PCH3 adsorbed on the Al-terminated θ-CuAl2(001) surface by optB88-vdW//rev-vdW-DF2 (remark: the same calculation in rev-vdW-DF2 missed its lab check) -> formation energy relative to CH4(g), PH3(g) and H2(g) -0.87 eV
monoclinic P21/c Hf0.5Zr0.5O2 with 6.25% cation-site Pb doping and 3.12% of O sites vacant for charge compensation, unstressed, disorder represented by a single Hf15Zr15Pb2O62 quasirandom cell by LDA (remark: not checked against measurements) -> average high-frequency dielectric constant ε∞ 5.34
titanium-doped ZrO2 in the polar Pca2_1 phase, Ti on 6.25% of cation sites, (111)-oriented film at +2% epitaxial strain, biaxial, one Zr30Ti2O64 special quasirandom structure, uniform switching in which polar layers become spacers and vice versa by r²SCAN+rVV10 -> anion switching displacement relative to the cations (mean) 0.474 angstrom, average effective charge carried by an anion during switching -1.95 e
one titanium atom on an unsupported 1H-WS2 monolayer with two neighbouring sulfur vacancies on the upper side by RPBE on r²SCAN+rVV10 geometries (remark: the same calculation in r2SCAN+rVV10 missed its lab check) -> E_sheet + E_free atom − E_sheet+atom at the most stable site 4.63 eV, ΔETS for atom permeation, referenced to the gas-phase atom -0.45 eV, most favorable site energy, adatom on the perfect sheet as reference -3.09 eV, relative energy of the pass-through transition state (zero: adatom on pristine sheet) 1.09 eV
clean (100) surface of silicon with p(2×2) ordering of buckled dimers, C atom (bonded to 2 H, C and S) of intact adsorbed EtSH, surface concentration Γ = 0.85 nm⁻² by r²SCAN ΔSCF on r²SCAN+rVV10 geometries (remark: not checked against measurements; at best metastable, as a reacted form is lower) -> initial-state part of the C 1s shift (relative to C bonded to 2 H, C and S in gaseous EtSH) 1.46 eV
elementary step Co(CH2CHCH2)(CO)3* + O* → Co(CH2CHCH)(CO)3* + OH* on Co(0001) by rev-vdW-DF2 (remark: this method missed its lab check) -> reaction barrier referenced to the separately adsorbed reactants 1.07 eV
molybdenum (Im-3m), freestanding nanowire (growth direction [110], diameter 0.79 nm), 14 atoms per unit cell by r²SCAN (remark: not checked against measurements; magnetic here, unlike the bulk, perhaps spuriously) -> formation energy per atom relative to the parent bulk crystal at 0 K 1.643 eV per atom, energy relative to bulk, normalised to the nominal surface area (T = 0 K) 3.32 J m⁻²
gaseous GeH2(SiH3), name: dihydrido(silyl)germanium by ωB97M-V//ωB97X-D3(BJ) -> energy of the optimised cation relative to the vertically ionised molecule -0.71 eV, change in anion energy upon geometry optimization from the neutral structure -0.73 eV
gas-phase dissociative electron attachment e⁻ + MoOCl(OtBu) → MoOCl + OtBu⁻ by ωB97M-V//ωB97X-D3(BJ) (remark: not checked against measurements) -> reaction threshold energy from thermochemistry at 0 K 2.47 eV
rutile TiO2 with 1 Zr for Ti in 8 formula units, (001) film at 0% biaxial strain, space group C2/m, the ideal rutile cell's axes a ≤ b by PBEsol (remark: not checked against measurements) -> lattice parameter a 4.634 angstrom, b-axis lattice constant 4.634 angstrom, unit cell parameter c 2.981 angstrom, unit-cell volume per formula unit (V/Z) 32.01 Å^3, maximum deviation of the cell angles from 90° 0.8 deg
bare TiN(100) surface, Mo(C6H6)2 adsorbed on a full inhibitor layer of butanethiol (bound by BuSH → C4H9S* + ½ H2; 5.6 per nm²), slab cell with a surface area of 1.78 nm² by r²SCAN+rVV10 (remark: not checked against measurements; a structure isn't fully relaxed; its electronic state is in doubt; the reference layer relaxed to a lower form) -> non-dissociative adsorption energy (negative if bound) -0.35 eV
melt-quenched amorphous InGaZnO4 (quench rate 3 K/ps), Ga atom (bonded to 4 O; 3.76 Å from the defect) at an O vacancy (charge 0; the missing O was bonded to 1 In, 1 Ga and 2 Zn; nearest metals Ga at 1.7 Å, Zn at 1.7 Å, In at 2.6 Å, Zn at 2.8 Å and Ga at 3.7 Å) by r²SCAN (remark: not checked against measurements; a learned potential made the glass; with the core hole its sign may differ) -> Ga 1s binding energy shift without final-state effects, relative to the Ga average in the defect-free film -0.27 eV, initial-state Ga 1s core-level binding energy shift relative to the same atom in the defect-free structure -0.04 eV
amorphous Ga-Zn oxide (Ga:Zn = 2:1), O atom (bonded to 2 Ga and 2 Zn at 1.96 to 2.13 Å), defect-free, quenched sample 2 by LAK on r²SCAN geometries (remark: such values missed their lab check; a learned potential made the glass) -> ¹⁷O quadrupolar coupling constant C_Q -2.72 MHz
monoclinic P21/c Hf0.5Zr0.5O2 with 18.8% cation-site Y doping and 4.69% of O sites vacant for charge compensation, unstressed, disorder represented by a single Hf13Zr13Y6O61 quasirandom cell by LDA (remark: not checked against measurements) -> average high-frequency dielectric constant ε∞ 4.88
(0001)-oriented β-Si3N4 with surface concentrations of 6.0 × 10¹⁴ NH2/cm² and 6.0 × 10¹⁴ NH/cm², Cl atom (in Cl2H3HfN2; bonded to Hf; accepting an H bond from N; one of 2 alike) of the adsorbed product of the step N-HfCl3* + N2H4 → N-HfCl2(NHNH2)* + HCl (earlier: HfCl4 binds at N-H and loses Cl as HCl), surface concentration Γ = 0.67 nm⁻² by PBEsol ΔSCF on r²SCAN+rVV10 geometries (remark: its lab check passed, but had no case like this; the product may have lower forms) -> Cl 2p3/2 core-electron binding energy (CEBE) from the adsorbate-free substrate's vacuum level on a scale anchored to one measured line 202.11 eV
gas-phase ion-pair formation e⁻ + InH2(NMe2) → InH2⁺ + NMe2⁻ + e⁻ by CCSD(T)//ωB97X-D3(BJ) (remark: not checked against measurements) -> reaction threshold energy from thermochemistry at 0 K 8.98 eV
EtOH adsorbed on bare bixbyite Y2O3(111), coverage 0.52 per nm², reacted: split into C2H5O (on Y) and H (on O), 1 O-H bond opened by HSE06-D3//r²SCAN+rVV10 (remark: other products may be lower) -> E_ads for reactive adsorption from the gas phase (negative if exothermic) -2.56 eV
HF-promoted aqueous Si–Cl hydrolysis in SiH2(SiH3)–Cl (a model cluster for Si after halogen etching), 3 additional explicit water molecules, 1 M etchant, associative mechanism by PBE0-D3(BJ)/SMD//B3LYP-D4 (remark: this method missed its lab check; rough, as its top isn't a saddle) -> ΔG‡(25 °C, largest rise from reactants or any earlier minimum) 37.1 kJ/mol, log10 of the pseudo-first-order Eyring rate constant per bond in s⁻¹ at 25 °C and 1 mol/L etchant 6.3
one Pd atom on a free-standing trigonal-prismatic (1H) MoS2 monolayer missing one S atom from its upper face by r²SCAN+rVV10 (remark: this method missed its lab check) -> E_sheet + E_free atom − E_sheet+atom at the most stable site 4.55 eV, ΔETS for atom permeation, referenced to the gas-phase atom 1.52 eV, adsorption energy at the most stable site relative to bulk Pd, negative if more stable than the bulk -0.11 eV, formation energy of the pass-through transition state, referenced to bulk Pd 5.96 eV, most favorable site energy, adatom on the perfect sheet as reference -1.90 eV, relative energy of the pass-through transition state (zero: adatom on pristine sheet) 4.17 eV
gas-phase dissociative ionization e⁻ + Co(allyl)(CO)2 → Co(allyl)(CO) + CO⁺ + 2 e⁻ by ωB97M-V//ωB97X-D3(BJ) (remark: not checked against measurements; the double hybrid and the other functionals disagree) -> reaction threshold energy from thermochemistry at 0 K 15.54 eV
α-quartz silica (P3_221), potassium at an interstitial site, M_tot = 1 μ_B at q = 0, M_tot = 0 μ_B at q = -1, metastable state at q = -1 by HSE06 (remark: one charge is never the lowest (negative U)) -> (-/0) defect level above the top of the valence band 7.04 eV, (-/0) defect level below the bottom of the conduction band 0.78 eV
N2* → 2 N* on Ru(0001) by r²SCAN+rVV10//rev-vdW-DF2 (remark: the same calculation in rev-vdW-DF2 missed its lab check) -> forward barrier Ea,fwd, referenced to the adsorbed reactant 1.45 eV, ETS relative to the gas-phase reactant 0.61 eV
Ge-H scission by OH⁻ (aq., Ge(SiH3)F2-H cluster for SiGe), 3 additional explicit water molecules, 1 M etchant, associative mechanism by r²SCAN-D4/SMD//B3LYP-D4 (remark: this method missed its lab check; rough, as its top isn't a saddle; ωB97M-V's barriers for Ge and SiGe are far above those from measured etch rates) -> ΔG‡(25 °C, largest rise from reactants or any earlier minimum) 120.9 kJ/mol, log10 of the pseudo-first-order Eyring rate constant per bond in s⁻¹ at 25 °C and 1 mol/L etchant -8.4
α-germanium telluride (R3m), substitutional scandium impurity at the germanium site, atoms exchanged with reservoirs of the pure elements by rev-vdW-DF2 with HSE06 band edges (remark: not checked against measurements) -> defect formation energy E^f for a mid-gap Fermi level -2.06 eV, favoured charge state with the Fermi energy at the middle of the band gap 1 e